DFT results

Calculations on a nearest-neighbor Hᵢ–Oᵢ pair in monoclinic hafnia (P2₁/c) (spin-polarized, total moment 1 μB at charge state -2 and 0 μB at charge state -3, not the lowest-energy structure but a metastable one at charge state -3) with HISS + one-dimensional multiphonon theory with HSE06 coupling (remark: one charge is never the lowest (negative U); the pair isn't bound at some charges; one vibration describes it poorly; the host also self-traps holes; other routes probably dominate; such values missed their lab check badly, and real capture can be far faster) yield a hole capture cross-section σp at 300 K via direct multiphonon emission, defect charge q = -3 before capture of 2.4e-19 cm².
With r2SCAN+rVV10, we obtain for the etch step (*Ge)2(*GeH)Ge(OH) + HBr(g) → (*Ge)2(*GeH)GeBr + H2O(g) (HBr replacing OH) on Ge(100)-(2×1), with one OH and one H on each dimer, and every OH on the same side of the row (at the Ge that starts bonded to O at 1.80, Ge at 2.44, Ge at 2.45 and Ge at 2.52 Å, whose 1.80 Å bond breaks, 1.28 nm² cell) (remark: its k-points omit Γ, so the gap may be too wide) a highest occupied level of the slab relative to the vacuum level before reaction of -5.08 eV, a lowest unoccupied level of the slab relative to the vacuum level before reaction of -3.68 eV, an E_HOMO of the reacted slab (E_vac = 0, any gas product removed) of -5.35 eV and a vacuum-aligned lowest unoccupied level of the product slab, free of gaseous products of -3.96 eV.
With r2SCAN ΔSCF on r2SCAN+rVV10 geometries, we obtain for an O atom (in CO; bonded to C) of the adsorbed product of the step CoCp(CO)2 → Co(C5H5)(CO)* + CO* on bare TiN(100) (coverage 0.86 per nm²) (remark: its lab check passed, but had no case like this; the product may have lower forms) an O 1s binding energy (referenced to the Fermi level, calibrated to one measured line) of 533.11 eV.
Calculations on an In atom (bonded to 6 O at 2.10 to 2.30 Å) in amorphous In-Ga oxide (In:Ga = 2:1) (defect-free, quenched sample 8) with HSE06 on r2SCAN geometries (remark: such values missed their lab check, which had only other elements; a learned potential made the glass) yield a ¹¹⁵In NQCC (C_Q) of 243 MHz.
Calculations on an unsupported (001) film with a thickness of 4.12 nm, made of NbAs (niobium arsenide) (I4₁md) (asymmetric slab of 28 atomic layers, Nb-terminated top surface) with DFT (r2SCAN) (remark: magnetic here, unlike the bulk, perhaps spuriously) yield a relaxed interlayer distance between layers 1 and 2 from the top of 0.762 angstrom, a relaxed interlayer distance between layers 2 and 3 from the top of 2.012 angstrom and a relaxed interlayer distance between layers 3 and 4 from the top of 0.981 angstrom.
With RPBE//rev-vdW-DF2, we obtain for CH₃C(CH₂)(CH₃)N* → CH₃C(CH₂)CH₃* + N* on Mo(110) precovered with 23.2 B/nm² (slab area 1.12 × 10⁻¹⁴ cm² per cell) a reaction barrier measured from the adsorbed reactant of 1.15 eV, an ETS − E(separately adsorbed products) of 1.30 eV and a ΔETS relative to the clean surface (gas-phase reference for both) of 0.89 eV.
Calculations on a single Ti adatom on Rh(110) with transition-state theory on RPBE with PBEsol's prefactor (remark: the same calculation in r2SCAN+rVV10 missed its lab check on barriers; the adatom is metastable, as it's lower once it enters or rearranges the surface) yield a per-path rate constant for hopping in the direction with the second-lowest barrier at 25 °C of 2.4e-07 s⁻¹, a per-path rate constant for hopping in the direction with the second-lowest barrier at 100 °C of 0.0014 s⁻¹, a per-path rate constant for hopping in the direction with the second-lowest barrier at 250 °C of 27 s⁻¹ and a per-path rate constant for hopping in the direction with the second-lowest barrier at 400 °C of 6400 s⁻¹.
With PBEsol on r2SCAN geometries, we obtain for Ni on Mo's site in Mo3Si (Pm-3n) (remark: not checked against measurements) a dissolution energy of Ni with elemental bulk Ni and Mo as reference states of 1.25 eV.
With rev-vdW-DF2, we obtain for the band of the antisymmetric deformation of CH3 bonded to N (12 modes per cell) at the reacting site after the step O-H* + Mo(NMe2)4 → O-Mo(NMe2)3* + HNMe2 on α-cristobalite SiO2(101) with 4.9 single silanols per nm² (1.6 nm² cell) (remark: such values missed their lab check in r2SCAN+rVV10; the product may have lower forms) a harmonic vibrational frequency (intensity-weighted average) of 1431 cm-1.
With harmonic transition-state theory on rev-vdW-DF2, we obtain for the reaction Sc(Me-amd)3* → Sc(CH3NC(CH3)NCH2)(Me-amd)2* + H* on Al/Sc-terminated Al3Sc(111) precovered with 2.0 Me-amd per nm² (2.03 nm² cell, Me-amd: N,N'-dimethylacetamidinate) (remark: this method missed its lab check on clean surfaces' barriers; the layer rearranges into a higher form than its reference, and a lower one may exist; any barrier to entering the layer is left out; may be too fast, as any rise to the separated fragments isn't counted) a log10(sr) at 300 °C, with sr the reactive sticking coefficient without blocking by the layer of -11.2.
Calculations on FeAl (Pm-3m) (in tension along [111], other stresses relaxed) with RPBE (remark: the same calculation in r2SCAN missed its lab check; in r2SCAN an instability sets in before the peak) yield a theoretical tensile strength, taken at the first true-stress peak of 26.1 GPa.
With LAK on r2SCAN geometries, we obtain for an In atom (bonded to 5 O; to 6 O without the defect; 3.94 Å from the defect) at an O vacancy (charge +2; the missing O was bonded to 3 In and 1 Zn; nearest metals In at 2.3 Å, Zn at 2.4 Å, In at 2.7 Å, In at 2.8 Å and In at 3.0 Å) in amorphous In-Zn-O with In:Zn = 2:1 (remark: such values missed their lab check, which had only other elements; a learned potential made the glass; includes a lasting rearrangement of the glass) a ¹¹⁵In NQCC (C_Q) of 257 MHz.